Computed values

Q: What does r²SCAN on HSE06 geometries give for Ca on In's site in bixbyite In2O3 in Ia-3 (charge 0, spin 1/2, on the In site with 6 O at a mean 2.18 Å, about C1 symmetry, nucleus: In with 6 O at 2.13 to 2.29 Å, 4.83 Å from the atom with the most spin) (remark: a lower, rearranged state exists)?
A: The NQCC of ¹¹⁵In is -93.9 MHz and the Voronoi atomic spin population ρ is 0.000 electrons.

Task: estimate the HSE result for a Sb atom occupying an As lattice site in cubic InAs in #216 (charge state q = 0).
Answer: onsite force constant Φii of the antimony atom along any direction 9.7 eV/Å²

Q: What does rev-vdW-DF2 give for distorted cubic TaN(100), bare, with adsorbed CO (coverage 0.65 per nm², reacted: CNO (with N from the surface, on Ta)) (remark: the same calculation in r2SCAN+rVV10 missed its lab check; the thin slab distorts; the surface is metastable, as it has a lower form; other products may be lower)?
A: The reactive adsorption energy E_ads vs. gas-phase adsorbate (more negative = stronger binding) is -2.64 eV.

Task: estimate the rev-vdW-DF2 result for CH₃NCH₂(ads) → CH₃NCH(ads) + H(ads) on Si-terminated NiSi₂(111).
Answer: C–H distance in the transition state, breaking bond 1.70 Å, transition-state imaginary-mode wavenumber with immobile slab atoms, sign dropped 776 cm⁻¹, net Bader charge on the adsorbate in the activated complex -1.40 e and ZPE correction to the forward barrier -0.15 eV

Task: estimate the optB88-vdW//r²SCAN+rVV10 result for RuO4 adsorbed on a full inhibitor layer of trichloro(propyl)silane (bound by Si(nPr)Cl3 + H* → SiC3H7Cl2* + HCl; 2.6 per nm²), less one molecule per cell, on amorphous Si₃N₄ surface with 4.3 NH₂ nm⁻² and 4.3 NH nm⁻² (lateral cell area: 1.16 nm²) (remark: not checked against measurements; one patch of a glass that a learned potential made; the slab has a lower form).
Answer: non-dissociative adsorption energy (negative if bound) -0.62 eV

Task: estimate the HSE06 ΔSCF on r²SCAN+rVV10 geometries result for an N atom (in C12H29HfN3; bonded to 2 C and Hf; N-C 1.46 Å, N-Hf 2.02 Å; one of 2 alike) of the adsorbed product of the step O-Hf(NEt2)3* + H → O-Hf(NEt2)2(NEtCHMe)* + H2 (earlier: Hf(NEt2)4 binds at O-H and loses NEt2 as HNEt2) on α-cristobalite SiO₂(101) with 4.9 Q³ silanols/nm² (coverage 0.61 × 10¹⁴ cm⁻²) (remark: its lab check passed, but had no case like this; the product may have lower forms).
Answer: N 1s core-electron binding energy (CEBE) from the adsorbate-free substrate's vacuum level on a scale anchored to one measured line 402.70 eV

Q: What does ωB97M-V/SMD//B3LYP-D4 give for the reaction of the silicon oxynitride model cluster Si(OSiH₃)₂(NH₂)-OSiH₃ with aqueous HF₂⁻ to break the Si–O bond (3 additional explicit H₂O, etchant at 1 mol L⁻¹, associative reaction path) (remark: this method missed its lab check; the change with temperature is unreliable; probably overstates the barrier, as another protonated group would leave first)?
A: The overall free-energy barrier ΔG‡ (80 °C, largest climb from the reactants or any earlier minimum) is 74.9 kJ mol⁻¹ and the log10 of the Eyring rate constant per bond (s⁻¹) at 80 °C and 1 M etchant is 1.8.

Task: estimate the rev-vdW-DF2 result for decomposition of adsorbed CCHCHCHCCHC to adsorbed CCHCHCHC and adsorbed CHC on the Ir(111) surface.
Answer: TS bond distance of the cleaving C–C bond 2.10 Å, transition-state imaginary-mode wavenumber with immobile slab atoms, sign dropped 473 cm⁻¹, net Bader charge on the adsorbate in the activated complex -0.93 e and ZPE correction to the forward barrier -0.13 eV

Task: estimate the r²SCAN-D4//ωB97X-D3(BJ) result for the gas-phase dissociative electron attachment e⁻ + GaCl2(OtBu) → GaCl2⁻ + OtBu (remark: not checked against measurements).
Answer: 0 K thermochemical threshold energy 0.59 eV

Q: What does ωB97M-V//ωB97X-D3(BJ) give for gaseous AlMe2(thf) (name: dimethyl(tetrahydrofuran)aluminium) (remark: not checked against measurements)?
A: The electron affinity (adiabatic, anion in loosely held pieces) is 0.41 eV.

Q: What does r²SCAN-D4//ωB97X-D3(BJ) give for gaseous GeMe2(OH)2 (name: dihydroxydimethylgermane) (remark: not checked against measurements)?
A: The ionisation energy (vertical) is 9.82 eV and the AIE is 9.23 eV.

Q: What does LAK on r²SCAN geometries give for an O atom (bonded to 1 In, 1 Ga and 1 Zn at 1.79 to 2.11 Å) in amorphous InGaZnO4 of low density (4.75 g/cm³) (defect-free, quenched sample 5) (remark: such values missed their lab check; a learned potential made the glass)?
A: The ¹⁷O QCC (C_Q) is 4.78 MHz.

Task: estimate the HSE result for C on O's site in wurtzite BeO in P63mc (remark: an unsure finite-size correction; the carriers may be the host's own; a charge may not be stable; the host's gap may be too narrow).
Answer: transition level ε(6+/4+) measured from the VBM 0.77 eV and transition level ε(6+/4+) measured down from the CBM 8.79 eV

Q: What does r²SCAN on HSE06 geometries give for an As atom occupying a N lattice site complexed with a vacancy on the Ga sublattice in wurtzite GaN in #186 (charge -2, spin 1/2, about Cs symmetry, nucleus: N with 3 Ga at 1.87 to 1.88 Å, 2.77 Å from the atom with the most spin, mean of 3 alike)?
A: The quadrupolar coupling constant CQ for nitrogen-14 is -1.57 MHz and the Voronoi atomic spin population ρ is 0.126 electrons.

Task: estimate the r²SCAN+rVV10 result for XeF₂ on pristine TiN(111) with an outermost Ti layer (coverage 1.08 per nm², reacted: split into Xe (on Ti) and 2 × F (on Ti), 2 Xe-F bonds opened) (remark: the slab's magnetism is unchecked; the slab's magnetism is probably much exaggerated).
Answer: E_ads,nl (nonlocal dispersion part of the adsorption energy) -0.28 eV

Q: What does r²SCAN give for an O atom (of a hydroxyl; neighbours In at 2.08 Å (which has 5 O), In at 2.12 Å (5 O); H at 1.008 Å; 1.01 Å from the defect) at interstitial H (charge -1; as a hydroxyl; nearest metals In at 2.6 Å, In at 2.6 Å, In at 2.8 Å, In at 2.9 Å and In at 3.0 Å) in amorphous In-Ga-Zn oxide (In:Ga:Zn = 10:1:1) (remark: not checked against measurements; a learned potential made the glass; it may ionize in a larger cell; metals trap two of the electrons, and in HSE06 such forms are almost never as stable as charge +1; includes a lasting rearrangement of the glass; without the cell's charged background, about 0.2 eV higher per unit of positive charge; with the core hole its sign may differ)?
A: The initial-state oxygen 1s core-electron binding energy minus its mean value in the film without defects is 0.34 eV and the ΔEB(O 1s, initial state) with respect to the same site in the defect-free cell is 0.32 eV.